Calculated properties

| Compound | Space group | Case | Functional | Remark | Result |
|---|---|---|---|---|---|
| Sc₄RuPd₃ | P4/mmm | (110) slab, d_slab = 4.5 Å | HISS | - | calculated band gap 0.00 eV |
| Hf₃Zn₃N | Fd3̄m | Pb at the Hf position (Pb_Hf), substitution level 1/12 | HSE06 | doubtful: it includes the strain energy of another functional's geometry | substitution energy 3.18 eV |
| Fe3Co3Pt2Ni2 | Pm | Ir substituting for Pt (14-fold site), 1 in 6 | r2SCAN | - | density of states within about 0.4 eV of the Fermi level 0.653 states/eV per atom; spin polarisation near the Fermi level -58.41 %; net spin moment of the cell 50.17 μB; largest spin moment on one atom 3.020 μB |
| Ti₃Ru | Immm | (010) slab, d_slab = 4.4 Å | PBEsol | - | surface energy 2.16 J/m2 |
| CaMg₂PBi | P3m1 | - | PBEsol | - | bulk modulus 47 GPa |
| ScIrCoB2 | I-4m2 | neutral Co vacancy, 25-atom cell, from the pure elements | HSE06 | doubtful: it includes the strain energy of another functional's geometry | defect formation energy 1.94 eV |
| CaLa₃Te₄ | Cmmm | neutral native Ca interstitial (Caᵢ), 32-atom supercell, referenced to the pure elements | MACE-MPA-0 (machine-learned potential) | - | defect formation energy 2.92 eV |
| Ta₂Nb₃Ru₅ | P2/m | Pb at the Ta position (Pb_Ta), substitution level 1/6 | TM | doubtful: it includes the strain energy of another functional's geometry | substitution energy 1.82 eV |
| Ti4N3 | R-3m | - | r2SCAN | - | density of states within about 0.2 eV of the Fermi level 0.505 states/eV per atom |
| tribarium silicate | P4̄3m | Bi at the Si position (Bi_Si), substitution level 1/4 | PBEsol | - | calculated widest gap near the Fermi level 2.067 eV; calculated gap between filled and empty levels 0.327 eV |
| Nb₈InHgAl₂C₄ | Imm2 | - | PBEsol | - | energy of formation -0.54 eV/atom |
| Y₂Al | Pnma | (010) slab, d_slab = 5.1 Å | PBEsol | - | density of states within about 0.2 eV of the Fermi level 1.711 states/eV per atom |
| Cu₂InAlO₄ | Pmma | neutral vacant In site (Va_In), 32-site supercell | AM05 | - | net spin moment of the cell 2.997 μB; largest spin moment on one atom 0.313 μB |
| ZrCoGe | Pnma | (001) slab, d_slab = 3.6 Å | r2SCAN | - | work function 3.55 eV |
| Ir₂AuZn₄ | Cmmm | neutral vacant Au site (Va_Au), 28-atom supercell, referenced to the pure elements | MACE-MPA-0 (machine-learned potential) | - | defect formation energy 0.43 eV |
| CaRuCoSi₂ | I4̄m2 | Pt at the Co position (Pt_Co), substitution level 1/5 | PBEsol | - | substitution energy -1.22 eV |
| RbY2TlS4 | P-6m2 | (11-20) surface, 6.0 Å film | HSE06 | - | calculated band gap 2.77 eV |
| Cd5HgSeTe5 | P3m1 | - | HSE06 | - | calculated widest gap near the Fermi level 0.892 eV; calculated gap between filled and empty levels 0.892 eV |
| ScZrZn3 | - | (010) film, about 13 Å thick (on the ordered crystal's own axes), with Lu for the outermost Sc | r2SCAN | - | density of states within about 0.2 eV of the Fermi level 0.610 states/eV per atom |
| BaSn2Te3 | P-3m1 | (11-20) surface, 9.2 Å film | mBEEF | - | ionization energy 4.26 eV |
| Rb2ZrClBr5 | I4mm | neutral Cl vacancy, 36-atom cell | MS0 | doubtful | net spin moment of the cell 0.500 μB; largest spin moment on one atom 0.488 μB |
| rubidium silver bismuth chloride | I4/m | (100) slab, d_slab = 7.3 Å | HSE06 | - | mean distance to the nearest neighbour 2.670 Å; distance between the film's outermost nuclei 6.979 Å; shortest distance between two atoms 2.376 Å |
| YNi4GaAl2 | R-3m | (10-10) surface, 4.6 Å film | HSEsol | - | calculated band gap 0.00 eV |
| CuAsO₄ | I4̄ | Ag at the Cu position (Ag_Cu), substitution level 1/4 | PET-OMat-S (machine-learned potential) | - | substitution energy 0.99 eV |